DFT results

InPtTi<sub>6</sub> [#200] (external pressure of 1.5 GPa) was studied in rev-vdW-DF2, where its N(E) within ~0.2 eV of E<sub>F</sub> equals 1.224 states/eV per atom. AlFeLa<sub>2</sub>O<sub>6</sub> [#12] (+3% equibiaxial strain in (001), other strain components zero) was studied in DFT (PBEsol), where its magnetic moment equals 0.50 μB/atom. NiV [#221] was studied in DFT (PBEsol) (remark: without LO-TO splitting), where its highest optical phonon frequency at Γ equals 168 cm-1. Sn<sub>4</sub>InNi<sub>2</sub>Au [#164] (-1% equibiaxial strain in (11-20)) was studied in PET-MAD-S 1.6 (machine-learned potential), where its energy relative to the unstrained structure equals 1.879 meV per atom and its half-trace of the in-plane stress tensor (compression negative) equals -1.509 GPa. Within PET-OMat-S (machine-learned potential), Li<sub>2</sub>Ni<sub>9</sub>Fe [#123] is found to have a minimum optical phonon frequency ω<sub>min</sub> at the Γ point (imaginary modes negative) of 105.1 cm-1. Within r2SCAN meta-GGA, Pt<sub>5</sub>Fe [#65] (ferromagnetic (001) planes stacked antiferromagnetically) (remark: doubtful: it includes the strain energy of another functional's geometry) is found to have an E − E<sub>FM</sub> (reference started ferromagnetic) of 45.26 meV per Fe atom. Rh<sub>7</sub>Ti [#225] (-1% equibiaxial strain in (110)) was studied in DFT (PBEsol), where its energy relative to the unstrained structure equals 5.149 meV per atom and its half-trace of the in-plane stress tensor (compression negative) equals -6.209 GPa. Within rMGGAC, CuPd<sub>2</sub>Fe [#139] (AFM ↑↑↓↓) is found to have a magnetic moment of 0.00 μB/atom. Within DFT (PBEsol), hexagonal Al<sub>4</sub>SiC<sub>4</sub> (+2% uniaxial deformation along [0001]) is found to have an energy relative to the unstrained structure of 4.978 meV per atom and an axial stress under uniaxial loading (tensile positive) of 7.017 GPa. Cs2Rb2AuBr2Cl [P2/m] was studied in DFT-LDA (remark: doubtful), where its hole eff. mass (directional harmonic avg.) equals 1.080 m_e. Zr2SOH2Br2 [Pm] (+2.4% shear strain between [100] and [010]) was studied in HSE06+D3, where its calculated minimum direct band gap equals 3.577 eV, its energy relative to the unstrained structure equals 2.229 meV per atom and its shear component of the stress tensor equals 1.717 GPa. Nb<sub>2</sub>WS<sub>4</sub>Se<sub>2</sub> [#156] (+3% equibiaxial strain in (0001)) was studied in rev-vdW-DF2, where its cell volume per atom equals 21.3 Å³/atom. Within HSE06 hybrid DFT, ordered NbPtSe<sub>2.5</sub>Te<sub>1.5</sub> [#156] is found to have a N(E) within ~0.4 eV of E<sub>F</sub> of 0.333 states/eV per atom. Within DFT (PBEsol), Nb<sub>2</sub>BaAg<sub>2</sub>O<sub>7</sub> [#139] is found to have a cell volume per atom of 14.0 Å³/atom. Within r2SCAN+D3(BJ), O [I4/mmm] (at 6 GPa) (remark: doubtful) is found to have a ⟨d<sub>NN</sub>⟩ of 1.218 Å, a shortest O–neighbor distance in the first coordination shell of 1.218 Å and a maximum first-shell bond length around oxygen of 1.218 Å. Within r2SCAN meta-GGA, CdMnTi<sub>2</sub>C [#123] (remark: doubtful: a missing or small moment may come from starting with too little spin, or none) is found to have a cell volume per atom of 13.7 Å³/atom.